alpha-Al2O3, C in an interstitial position, charge -2, no free-carrier scattering, 1e20 defects/cm³, 300 K, relaxation-time approximation; r2SCAN + T-matrix and Boltzmann transport (remark: this method missed its lab check on dopants that give free carriers; the defect's scattering is probably a little low); 50% accumulation frequency of the lattice thermal conductivity 4.1 THz; cutoff phonon mean free path for 50% accumulation of κ_lat 41 nm
wurtzite GaN, Cl in an interstitial position, charge +1, no free-carrier scattering, 1e20 defects/cm³, 300 K, relaxation-time approximation; PBEsol (partly with r2SCAN force constants) + T-matrix and Boltzmann transport (remark: the same calculation in r2SCAN missed its lab check on dopants that give free carriers; the defect's scattering is probably a little low); 50% accumulation frequency of the lattice thermal conductivity 2.8 THz; cutoff phonon mean free path for 50% accumulation of κ_lat 120 nm
cubic InP in F-43m, cubic, C in an interstitial position, neutral, 2 unpaired electrons, 1e20 defects/cm³, 300 K, relaxation-time approximation; PBEsol (partly with r2SCAN force constants) + T-matrix and Boltzmann transport (remark: the same calculation in r2SCAN missed its lab check; leaves out scattering by the defect's spin or reorientation); 50% accumulation frequency of the lattice thermal conductivity 0.97 THz; cutoff phonon mean free path for 50% accumulation of κ_lat 290 nm